Calculated properties

* gas-phase reaction Zr(OMe)4 + NH3 → Zr(NH2)(OMe)3 + MeOH: ωB97M(2)//PBE0-D3(BJ) (remark: not checked against measurements) enthalpy of reaction at 298 K 78.9 kJ/mol
* the gas-phase reaction HfCl4 + SiH3NHSiH3 → Hf(N(SiH3)2)Cl3 + HCl, second reactant: a molecular model of an imide bridge; surface modeled: silicon nitride: r2SCAN-D4//ωB97X-D3(BJ) (remark: not checked against measurements) ΔH$_{rxn}$ at 298 K 58.7 kJ/mol